compound  symmetry  method  remark  result
Rb4CdV5O15Cl  P4  r2SCAN meta-GGA  -  average Bader volume of Rb 26.8 Å³; average Bader volume of Cd 15.3 Å³; average Bader volume of V 7.8 Å³; average Bader volume of O 18.2 Å³; average Bader volume of Cl 31.5 Å³
Br<sub>6</sub>GaLi<sub>2</sub>Sc  #146  r2SCAN+rVV10  -  3d orbital population per Sc atom (occupied states) 1.5; 4s orbital population per Ga atom (occupied states) 1.9; Ga 4s-band center vs. VBM (occupied states) -2.88 eV; 4p orbital population per Ga atom (occupied states) 1.0; 4p orbital population per Br atom (occupied states) 5.5; Br 4p-band center vs. VBM (occupied states) -2.49 eV
ZnTeO3  Pnma  r2SCAN shifted to the HSE06 gap  -  RI (long-wavelength limit) 2.01; optical dielectric constant 4.02; refractive index at 589 nm 2.05; birefringence in the long-wavelength limit 0.078; Δn at 589 nm 0.085; Abbe's number 29
brushite (CaHPO<sub>4</sub>·2H<sub>2</sub>O)  -  r2SCAN+rVV10  -  K/G 2.46; longitudinal sound velocity 6.00 km s⁻¹; shear-wave speed c<sub>s</sub> 3.08 km s⁻¹; average sound velocity 3.45 km s⁻¹; Debye temperature T<sub>D</sub> 491 K; κ<sub>min</sub> 1.5 W m⁻¹ K⁻¹
Ge<sub>2</sub>Mn<sub>2</sub>Yb  #139  r2SCAN meta-GGA  -  E<sub>f</sub> -0.55 eV/atom
Zr4TiBi  C2/c  r2SCAN meta-GGA  -  product of resistivity and electron mean free path along the least favourable axis 44.3 ×10⁻¹⁶ Ω m²
MnPd<sub>6</sub>Sn  #123  r2SCAN meta-GGA  -  Mn 3d partial density of states at the Fermi level per eV per Mn atom 0.19; Pd 4d partial density of states at the Fermi level per eV per Pd atom 0.62; Sn 5s partial density of states at the Fermi level per eV per Sn atom 0.12; Sn 5p partial density of states at the Fermi level per eV per Sn atom 0.21
AlF<sub>5</sub>Sr  #14  r2SCAN meta-GGA  -  average Bader volume of Sr 16.3 Å³; average Bader volume of Al 3.0 Å³; average Bader volume of F 13.8 Å³
AuCr<sub>4</sub>GaS<sub>8</sub>  #216  r2SCAN meta-GGA  -  maximum spin moment within an atomic sphere 2.73 Bohr magnetons; energy of the most stable non-altermagnetic spin configuration with respect to the most stable altermagnetic one -47 meV per magnetic atom
sarabauite CaO<sub>10</sub>S<sub>6</sub>Sb<sub>10</sub>  -  r2SCAN meta-GGA  -  minimum Sb–O interatomic distance 1.97 Å; minimum Ca–O interatomic distance 2.42 Å; minimum Sb–S interatomic distance 2.43 Å
La<sub>4</sub>MgTe<sub>7</sub>  #8  r2SCAN+rVV10  -  mean atoms-in-molecules (AIM) charge on La 1.73 e; mean atoms-in-molecules (AIM) charge on Mg 1.65 e; mean atoms-in-molecules (AIM) charge on Te -1.23 e
C<sub>5</sub>H<sub>5</sub>CdCl<sub>3</sub>N<sub>4</sub>  #14  r2SCAN+rVV10 shifted to the HSE06 gap  -  RI (long-wavelength limit) 1.79; optical dielectric constant 3.21; refractive index at 589 nm 1.83; birefringence in the long-wavelength limit 0.253; Δn at 589 nm 0.280; Abbe's number 27
ordered Hf<sub>0.5</sub>Ti<sub>0.5</sub>Ni<sub>2</sub>Al  #123  r2SCAN meta-GGA  -  product of resistivity and electron mean free path along the least favourable axis 10.4 ×10⁻¹⁶ Ω m²
C<sub>20</sub>H<sub>28</sub>S<sub>4</sub>  #2  r2SCAN+rVV10  -  splitting of the top two valence bands 1.53 eV
C<sub>6</sub>H<sub>6</sub>N<sub>4</sub>O<sub>4</sub>  #2  r2SCAN+rVV10  -  formation energy relative to the convex hull 444 meV/atom; E<sub>coh</sub> 4.73 eV/atom; calculated density 1.88 g/cc
AlAs<sub>2</sub>Cs<sub>2</sub>Tl  #72  r2SCAN+rVV10  -  minimum Al–As interatomic distance 2.54 Å; minimum Tl–As interatomic distance 3.25 Å; minimum Cs–As interatomic distance 3.61 Å
B<sub>4</sub>PuZr  #191  r2SCAN meta-GGA  -  real permittivity ε′ at 633 nm 4.2; imaginary part of the relative permittivity at 633 nm 21
Cs2AgF4  Cmce  r2SCAN meta-GGA  -  average Bader volume of Cs 35.1 Å³; average Bader volume of Ag 14.7 Å³; average Bader volume of F 15.5 Å³
MnNd<sub>4</sub>OSe<sub>6</sub>  #186  r2SCAN meta-GGA  -  m<sub>e</sub>* (DOS) 3.1 mₑ; 300 K effective density of conduction-band states N<sub>C</sub> 1.4e+20 cm⁻³; energy difference from the first conduction band to the next with the same spin 0.05 eV; effective mass of a hole (m*<sub>h</sub>) 1.6 mₑ; hole density-of-states effective mass 3.1 mₑ; effective density of states for holes at T = 300 K 1.4e+20 cm⁻³
Ba<sub>2</sub>Ge<sub>2</sub>SrZn<sub>2</sub>  #166  r2SCAN+rVV10  -  shear modulus 12.5 GPa; modulus of elasticity in tension 32.9 GPa; Poisson's ratio 0.32; calculated density 4.80 g/cc; incompressibility K 29.4 GPa; universal elastic anisotropy index 18
TaCo4Cu  F-43m  r2SCAN meta-GGA  metallic, and in good metals electrons carry most of the heat  K/G 3.26; longitudinal sound velocity 5.08 km s⁻¹; shear-wave speed c<sub>s</sub> 2.37 km s⁻¹; average sound velocity 2.67 km s⁻¹; Debye temperature T<sub>D</sub> 346 K; κ<sub>min</sub> 1.0 W m⁻¹ K⁻¹
C<sub>20</sub>H<sub>32</sub>CdN<sub>4</sub>O<sub>6</sub>S<sub>2</sub>  #2  r2SCAN+rVV10  -  ∂E<sub>g</sub>/∂p -85.4 meV/GPa; calculated dE_g/d ln V 1.28 eV; calculated derivative of the smallest direct gap with respect to ln V 1.34 eV; incompressibility K 15.0 GPa
Co2Pt  C2/m  r2SCAN meta-GGA  -  total magnetic moment per atom 1.45 μB/atom
AgMg<sub>8</sub>Pd<sub>2</sub>  #12  r2SCAN meta-GGA  -  Pd 4d partial density of states at the Fermi level per eV per Pd atom 0.10; Ag 4d partial density of states at the Fermi level per eV per Ag atom 0.026
Y2Au3Ge  Pmm2  r2SCAN meta-GGA  -  density of states at the Fermi level with spin-orbit coupling 0.39 per eV per atom
As<sub>2</sub>CdEu<sub>2</sub>  #36  HSE06 hybrid DFT  -  calculated minimum direct band gap 0.76 eV
BaZn3Sn4O12  Im-3  r2SCAN meta-GGA  -  average Bader volume of Ba 19.1 Å³; average Bader volume of Zn 10.1 Å³; average Bader volume of Sn 9.8 Å³; average Bader volume of O 12.3 Å³
PdAu2Sn3  R-3c  r2SCAN meta-GGA  -  spectral width of the hyperbolic regime 0.00 eV; absorptive part ε<sub>2</sub> of the interband dielectric function averaged from 800 to 2500 nm 44
Ni<sub>3</sub>Sr<sub>3</sub>Zn  #63  r2SCAN meta-GGA  -  DOS at the Fermi level 0.59 per eV per atom
Au<sub>2</sub>Ga<sub>2</sub>MgY  #164  r2SCAN meta-GGA  -  L* 70; CIELAB a* 8; CIELAB b* -4; chroma C* 9
C<sub>32</sub>H<sub>22</sub>CuF<sub>2</sub>N<sub>6</sub>S<sub>4</sub>  #12  r2SCAN+rVV10  -  absolute value of the nuclear quadrupole coupling constant of sulfur 31.6 MHz; highest nuclear quadrupole resonance frequency of sulfur 15.9 MHz; EFG V<sub>zz</sub> (F) 27.3 ×10²¹ V/m²; fluorine electric field gradient (EFG) asymmetry parameter 0.18
Ni3IrGa  P21/c  r2SCAN meta-GGA  -  total magnetic moment per atom 0.36 μB/atom